Calculated properties

DFT-HSE06 predicts that Si1 Te4 Zn2 [I$\bar{4}$] has a heat of formation of -0.38 eV atom⁻¹.